β-Si3N4(0001) with 6.0 NH2 and 6.0 NH per nm², reaction N-SiH2Cl* + H → N-SiH2* + HCl (ligand's removal by a hydrogen atom; following N-H* + SiH2Cl2 → N-SiH2Cl* + HCl; the grafted Si is bonded to one NH of the surface), 1.50 nm² cell / r²SCAN+rVV10 / TS distance between the H and Cl atoms that become bonded: 1.47 Å / d(Si–Cl) at the TS (bond cleaved): 2.50 Å / lower bound on the size of the imaginary frequency along the reaction coordinate at the TS: 247 cm^-1
hydroxylated monoclinic HfO$_{2}$($\bar{1}$11) surface with terminal and bridging OH densities of 2.3 and 2.3 nm⁻², respectively, reaction O-H* + MoCl5 → O-MoCl4* + HCl (first ligand exchange), in-plane supercell area 1.31 nm² / r²SCAN+rVV10 / TS distance between the H and Cl atoms that become bonded: 1.48 Å / TS distance between the Mo and O atoms that become bonded: 2.19 Å / d(O–H) at the TS (bond cleaved): 1.25 Å / d(Mo–Cl) at the TS (bond cleaved): 2.92 Å / lower bound on the size of the imaginary frequency along the reaction coordinate at the TS: 686 cm^-1
OH-covered a-Ta$_{2}$O$_{5}$ with 4.7 OH nm⁻², reaction O-H* + O-TaCl4* → (O)2TaCl3* + HCl (later ligand exchange; following O-H* + TaCl5 → O-TaCl4* + HCl; the grafted Ta is bonded to one O of the surface; one surface proton has also moved), in-plane supercell area 1.27 nm² / r²SCAN+rVV10 (remark: one patch of a glass that a learned potential made) / TS distance between the H and Cl atoms that become bonded: 1.47 Å / TS distance between the Ta and O atoms that become bonded: 2.03 Å / d(O–H) at the TS (bond cleaved): 1.31 Å / d(Ta–Cl) at the TS (bond cleaved): 2.74 Å / lower bound on the size of the imaginary frequency along the reaction coordinate at the TS: 565 cm^-1